DFT results

| formula | symmetry | functional | result | experiment |
|---|---|---|---|---|
| zircon-type YAsO4 | I41/amd | DFT-r2SCAN | density 4.81 g/cm³; energy above competing phases -191 meV/atom; cohesive energy 5.68 eV/atom | density = 4.866 g/cm³ (chernovite, single crystal, calculated from X-ray cell) |
| Sr3Sb4O13 | R3m | DFT-r2SCAN | density 5.55 g/cm³; energy above competing phases 141 meV/atom; cohesive energy 4.70 eV/atom | - |
| Zr2Mn4P3 | P-62m | DFT-r2SCAN | theoretical band gap 0.00 eV | - |
| Sr3CdCl8 | R-3m | vdW-DF3-opt2 | formation energy -2.28 eV per atom | - |